Simulation summary

compound  space group  method  electronic density of states near the Fermi level (within about 0.4 eV) [states/eV per atom]
HfTa2Nb2  R-3m  DFT-PBEsol  1.363